DFT results

Within transition-state theory on r²SCAN+rVV10, one Ne atom in amorphous phase of LaAlO3 (at one cell's bottleneck, in a ring of 2 Al, 2 La and 4 O atoms, centred 1.82 Å from the nearest atom of the undisturbed glass, closest contact Ne to O 2.22 Å) (remark: not checked against measurements; a learned potential made the glass; uncertain by an order of magnitude or more; a real film may be far more permeable) is found to have a log10 permeability coefficient (mol m⁻¹ s⁻¹ Pa⁻¹) for that cell at 25 °C, dilute gas of -42.2, a log10 permeability coefficient (mol m⁻¹ s⁻¹ Pa⁻¹) for that cell at 200 °C, dilute gas of -31.8 and a log10 permeability coefficient (mol m⁻¹ s⁻¹ Pa⁻¹) for that cell at 400 °C, dilute gas of -26.5.
Within transition-state theory on PBE0-D3(BJ) on r²SCAN+rVV10 geometries, one NO molecule in Si22C22O33H66 model of organosilicate glass (SiCOH) with a methyl-to-silicon ratio of 1 (remark: not checked against measurements; the glass is a bond-switching model; the search can miss sites where the gas takes an electron or reacts; uncertain by an order of magnitude or more; a real film may be far more permeable; in some cells the gas only turns or shifts at the saddle, or the barrier is only a lower bound for its path, or a lower path may be missing, or what the saddle joins is unconfirmed, or the top is approximate, as no saddle converged, or one of the path's saddles is unconfirmed, so the barrier may be too low) is found to have a log10 permeability in mol/(m s Pa) at 25 °C (dilute-gas limit, median of 5 cells) of -18.7, a log10 permeability in mol/(m s Pa) at 200 °C (dilute-gas limit, median of 5 cells) of -17.2 and a log10 permeability in mol/(m s Pa) at 400 °C (dilute-gas limit, median of 5 cells) of -16.4.